Simulation summary

[DFT-r2SCAN] F6 Hf1 Mg1 in #225: volume = 15.5 Å3/atom